Co2RhSe12Ta4 (space group C2/m)
functional: r2SCAN+rVV10
N_3d(E_F) of Co in states/(eV·Co atom): 0.15
N_4d(E_F) of Rh in states/(eV·Rh atom): 0.63
N_5d(E_F) of Ta in states/(eV·Ta atom): 0.19
N_4p(E_F) of Se in states/(eV·Se atom): 0.079

Ag2AuFrS2 (space group C2/m)
functional: r2SCAN+rVV10
effective mass of electrons: 0.47 m0

InS12V9 (space group R-3)
functional: DFT-r2SCAN
In 5s PDOS per atom integrated over occupied states: 1.9
mean energy of the filled indium 5s states measured from the valence band edge: -3.55 eV
In 5p PDOS per atom integrated over occupied states: 0.8
V 3d PDOS per atom integrated over occupied states: 3.8
mean energy of the filled vanadium 3d states measured from the valence band edge: -2.10 eV
S 3p PDOS per atom integrated over occupied states: 4.7

SrCa7Mn7TiO23 (space group P1)
functional: r2SCAN+U
avg. Bader vol. (Sr): 15.2 Å3
avg. Bader vol. (Ca): 11.2 Å3
avg. Bader vol. (Mn): 7.2 Å3
avg. Bader vol. (Ti): 7.8 Å3
avg. Bader vol. (O): 12.1 Å3

Ni2PdSi4 (space group R-3m)
functional: DFT-r2SCAN
avg. Bader vol. (Ni): 13.0 Å3
avg. Bader vol. (Pd): 18.2 Å3
avg. Bader vol. (Si): 12.7 Å3

BaFe2GeN2 (space group P2_1/m)
functional: DFT-r2SCAN
ρλ along the worst axis: 542 ×10⁻¹⁶ Ω m²

CoInTiSe3 (space group P21/m)
functional: DFT-r2SCAN
average Co Bader charge: 0.47 e
average In Bader charge: 0.65 e
average Ti Bader charge: 1.65 e
average Se Bader charge: -0.92 e

Ag3TiBr2F6 (space group C2/m)
functional: DFT-r2SCAN
volume per atom: 17 Å³/atom